{"formula": "Y3C2Sb", "sg": "P6_3/mmc", "xc": "DFT-r2SCAN", "reflectance (450 nm) [%]": 37, "reflectance (550 nm) [%]": 47, "reflectance (633 nm) [%]": 46, "reflectance (650 nm) [%]": 44}
{"formula": "half-Heusler TiPdSn", "sg": "F-43m", "xc": "DFT-r2SCAN", "electrons per atom (filled shells, Sn 5p)": 3.1, "band centre from the valence band top (filled shells, Sn 5p) [eV]": -2.55}
{"formula": "Cs3Ag2I7", "sg": "I4/mmm", "xc": "r2SCAN+rVV10", "bulk modulus [GPa]": 20}
{"formula": "Rb3NaPu2O9", "sg": "P-3m1", "xc": "r2SCAN+U", "sizes of spin moments (with spin-orbit coupling, Pu) [μB]": 1.20}
{"formula": "La4Fe2Sn5", "sg": "P-1", "xc": "DFT-r2SCAN", "states at the Fermi level per eV per atom of its element (La 5d)": 0.45, "states at the Fermi level per eV per atom of its element (La 4f)": 0.056, "states at the Fermi level per eV per atom of its element (Fe 3d)": 0.74, "states at the Fermi level per eV per atom of its element (Sn 5s)": 0.013, "states at the Fermi level per eV per atom of its element (Sn 5p)": 0.16}
{"formula": "La5Pt6", "sg": "Cmmm", "xc": "DFT-r2SCAN", "states at the Fermi level per eV per atom of its element (La 5d)": 0.79, "states at the Fermi level per eV per atom of its element (La 4f)": 0.077, "states at the Fermi level per eV per atom of its element (Pt 5d)": 0.18}
{"formula": "Ba4TiSn3Si12O36", "sg": "P312", "case": "tin-119 Mössbauer spectra", "xc": "DFT-r2SCAN", "mean isomer shift against CaSnO3 or SnO2 [mm/s]": -0.19}
{"formula": "Sr2SeS", "sg": "R3m", "xc": "r2SCAN+rVV10", "formation energy [eV/atom]": -2.3}
{"formula": "Pt2InGe", "sg": "Pmmn", "xc": "DFT-r2SCAN", "absorption of a small sphere in water (400 to 700 nm) [μm²/μm³]": 16, "absorption of a small sphere in water (700 to 1350 nm) [μm²/μm³]": 7.9}
{"formula": "Sc3Zr3RuBi2", "sg": "P-62m", "xc": "DFT-r2SCAN", "resistivity times mean free path along worst axis [×10⁻¹⁶ Ω m²]": 31.9, "spin polarisation of current [%]": 15}
{"formula": "Ba2In2SnBi4", "sg": "C2/m", "xc": "r2SCAN+rVV10", "states at the Fermi level [per eV per atom]": 0.41}
{"formula": "NbFe8Al3", "sg": "P3m1", "xc": "DFT-r2SCAN", "plasma frequency [eV]": 2.86, "rms Fermi velocity [×10⁵ m/s]": 2.73, "resistivity times mean free path [×10⁻¹⁶ Ω m²]": 18.4, "lowest plasma frequency [eV]": 2.49, "highest plasma frequency [eV]": 3.48, "resistivity times mean free path along best axis [×10⁻¹⁶ Ω m²]": 14.0}